First-principles data

Within PET-OMat-S (machine-learned potential), Ga substituting for Au in Ba2AuZn3 (space group Fmmm) (1 in 4) is found to have a substitution energy E_sub of 0.76 eV.